Computed values

We ran rev-vdW-DF2 on W3MoO12 (I4mm) (+0.8% uniaxial strain parallel to [001]) and found that its calculated E_g is 0.30 eV. We ran PBEsol on TaNbAl6 (P4/mmm) (+1% biaxial strain in the (001) plane) and found that its strain along the (001) plane normal is -0.375 %.